{"compound": "polar orthorhombic (Pca21) Hf0.5Zr0.5O2 with Sr on 3.12% of the cation sites and Ta on 6.25% of the cation sites", "system": "stress-free, one quasi-random Zr15Hf14Ta2SrO64 cell", "method": "LDA", "mean static k value at fixed strain": 23.4, "κ along the long axis a (static, fixed strain)": 20.8, "strain-clamped static dielectric constant ε_bb": 26.0, "static dielectric tensor component ε_33 at fixed strain, with 3 along the polar axis c": 23.5}
{"compound": "an intermediate of the gas-phase ligand exchange BBr3 + Al(CH3)2Cl → BBr2Cl + Al(CH3)2Br", "system": "singlet, with both the old and the new bonds", "method": "ωB97X-D3(BJ)", "length of the B–Br bond that is cleaved in the reaction [angstrom]": 2.11, "MBO of the B–Br bond that breaks in the reaction": 0.83, "length of the Al–Cl bond that is cleaved in the reaction [angstrom]": 2.33, "MBO of the Al–Cl bond that breaks in the reaction": 0.58, "B–Cl distance (bond formed in the reaction) [angstrom]": 1.93, "B-Cl Mayer bond order (bond formed by the reaction)": 0.85}
{"compound": "bare monoclinic ZrO2(-111)", "system": "ligand transfer O* + COF2 → O-COF* + F*, which hands F to a top Zr atom (originally bonded to 6 O), 1.33 nm² cell", "method": "RPBE//r²SCAN+rVV10", "remark": "not checked against measurements; a higher saddle may lie on the way; a lower path may exist; the ligand ends on another atom; the saddle covers only a later part of the step", "activation barrier relative to the adsorbed state [eV]": 0.31, "TS energy relative to separated reactants [eV]": -0.42}
{"compound": "H-decorated V_O near the interface between SiO2 and the polar GaN surfaces", "system": "SiO2/GaN interface #1 (Ga-polar, (0001)), 2.5 Å on the amorphous SiO2 side", "method": "r²SCAN", "remark": "one site in one model; the defect moves or rebonds away from this site; the passivant doesn't stay bonded at the defect; not checked against measurements", "binding energy of H relative to an interstitial H 3.9 Å into the amorphous SiO2, E_F at the valence-band maximum of GaN (positive = bound) [eV]": -0.62}
{"compound": "amorphous-phase Hf2Si2O5N2", "system": "reaction Si-N + H2 → Si-H + H-N of one molecule with one Si-N bond, one site chosen for a low-lying product: 1.78 Å bond, attacked Si with 3 O and 1 N neighbors, leaving N with 3 Si neighbors, angles to the bond 116° and 120°", "method": "transition-state theory on r²SCAN+rVV10", "remark": "not checked against measurements; a learned potential made the glass; may be several orders of magnitude too high; the search is unsure in glasses with a metal; no tunnelling or back reaction", "log₁₀ of the elementary-step rate constant in s⁻¹ once the molecule has reached the bond, at 25 °C": -7.1, "lg r at 25 °C (reaction frequency r per bond in s⁻¹, gas uptake equilibrated at 1 bar)": -20.2}
{"compound": "Mg_2 cluster on the clean InP(110) surface", "system": "most stable flat-lying geometry", "method": "r²SCAN+rVV10", "remark": "the flat form isn't level", "minimum Mg–Mg distance within the cluster [angstrom]": 3.12, "nearest-neighbor distance to a surface P atom [angstrom]": 2.45, "total Bader charge of the cluster [e]": 3.11, "μ_spin(cluster), Hirshfeld [μ_B]": 0.0, "cluster–substrate binding energy excluding the relaxation of the detached cluster (positive = bound) [eV]": 3.07}
{"compound": "amorphous SiO2 with 4.1 OH per nm²", "system": "band of the bend of OH bonded to Si (mixed with the Si-O stretch of OH bonded to Si; the lower in wavenumber of 2 such; one mode per cell) at the reacting site after the step O-H* + O-Hf(OH)3* → (O)2Hf(OH)2* + H2O (earlier: HfCl4 binds at O-H and loses Cl as HCl, then H2O replaces the grafted group's Cl with OH, releasing HCl (three times)), 1.5 nm² cell", "method": "GGA-PBEsol", "remark": "not checked against measurements; one small patch, and a learned potential made the glass; the product may have lower forms", "IR band intensity per simulation cell (electric field along the surface normal) [km/mol]": 1.0}
{"compound": "the reaction CH3CH(CH3)OH* → CH3C(CH3)OH* + H* on Rh(111) precovered with 6.0 Cl per nm²", "system": "1.01 nm² cell", "method": "harmonic transition-state theory on RPBE//rev-vdW-DF2", "remark": "the barrier may be too high, as the path starts above the reactants' lowest state; the barrier may be too low, as DFT didn't follow the whole path; any barrier to entering the layer is left out; may be too fast, as any rise to the separated fragments isn't counted", "log10(reaction probability per collision from the gas) at 300 °C, site blocking by the layer ignored": -15.0}